Calculated properties

1. a-Ta2O5, reaction Ta-O + CH3OH → Ta-OCH3 + H-O of one molecule with one Ta-O bond, for the bond with the lowest-energy transition state found: r²SCAN+rVV10 (remark: barely checked against measurements; a learned potential made the glass; probably about 0.2 eV too low, to judge by coupled cluster on molecules; the search is unsure in glasses with a metal; the attacked bond doesn't fully break) energy barrier relative to the most stable pre-reaction complex at the bond 0.38 eV
2. SiH4* + Br* → SiH3* + HBr* on NbSi2(10-12) (Si termination, precovered with 6.5 Br per nm²), cell cross-section 1.53 nm^2: optB88-vdW//rev-vdW-DF2 (remark: the same calculation in rev-vdW-DF2 missed its lab check on clean surfaces' barriers; the surface itself rearranges; the barrier may be too high, as the path starts above the reactants' lowest state; the layer rearranges into a higher form than its reference, and a lower one may exist) Ea relative to separately adsorbed reactants 2.20 eV, Ea,rev (from separately adsorbed products) 1.54 eV
3. BN (F-43m), Be on B's site next to S on N's site, in its lowest form at each charge: r2SCAN meta-GGA (remark: not checked against measurements) lowest principal elastic dipole moment at charge 0 (positive sign: defect expands the lattice) 24.7 eV, intermediate eigenvalue of the elastic dipole tensor in charge state 0 (positive for lattice expansion) 29.2 eV, elastic dipole tensor, max. principal value (q = 0, > 0 for expansion) 29.2 eV
4. RuCp2 adsorbed on GaAs(100)-(2×2), ending in As dimers with one H each, coverage 0.78 per nm², intact: ωB97M-V//r²SCAN+rVV10 (remark: not checked against measurements) adsorption energy, defined as E(adsorbate/surface) − E(surface) − E(free adsorbate) -0.76 eV